Sc4GaGeC2 in #187 was studied in BEEF-vdW (remark: doubtful: it includes the strain energy of another functional's geometry), where its enthalpy of formation equals -0.63 eV atom⁻¹.
Within GGA-PBEsol, Sc2PtPdGa4 in #38 is found to have an enthalpy of formation of -0.86 eV atom⁻¹.
Within SG4, In4Ga2PAs5 in #6 is found to have an enthalpy of formation of -0.17 eV atom⁻¹.
Zr4AsS5 in #12 was studied in HSE (remark: doubtful: it includes the strain energy of another functional's geometry), where its enthalpy of formation equals -1.63 eV atom⁻¹.
Mn2Pd3 in #139 was studied in r²SCAN (remark: not the ground state), where its enthalpy of formation equals -0.43 eV atom⁻¹.
Zr4Fe2Pt2SbAs3 in #5 was studied in MACE-MPA-0 (machine-learned potential), where its enthalpy of formation equals -0.74 eV atom⁻¹.
InGa4P3NSb in #8 was studied in PET-OMat-S (machine-learned potential), where its enthalpy of formation equals -0.22 eV atom⁻¹.
La3Cu2Zn in P4/mmm was studied in HSE (remark: doubtful: it includes the strain energy of another functional's geometry), where its enthalpy of formation equals -0.20 eV atom⁻¹.
RhPtNiAl3 in #99 was studied in SevenNet-0 (machine-learned potential), where its enthalpy of formation equals -0.92 eV atom⁻¹.
Y6AuAg5 in #10 was studied in HSE (remark: doubtful: it includes the strain energy of another functional's geometry), where its enthalpy of formation equals -0.45 eV atom⁻¹.
Sn2HgBi2 in #127 was studied in vdW-DF-cx, where its enthalpy of formation equals 0.07 eV atom⁻¹.
V8Ni in #139 was studied in GGA-PBEsol, where its enthalpy of formation equals -0.08 eV atom⁻¹.